Simulation summary

Calculations on a H$_\text{i}$ center in 4H-SiC (4H polytype, charge state 0, S = 1/2, approximately C_3v symmetry) with HSE06 (remark: this charge is never the stable one) yield a spin population summed over all C atoms of 0.35 electrons, a spin population summed over all H atoms of 0.48 electrons and a spin population summed over all Si atoms of 0.17 electrons.